Calculated properties

compound; symmetry; case; method; energy of formation [eV]
ZrTaSn2Se8; P2/m; neutral Zr interstitial, 36-atom cell, from the pure elements; rVV10; -2.9
IrIn₂; No. 225; neutral indium interstitial, Ir-rich environment, 24 atoms per supercell; PBEsol; 1.0